DFT results

tetragonal ordered Rb0.5K0.5Br [P4/mmm, no. 123] by r2SCAN+rVV10 -> computed band gap 4.91 eV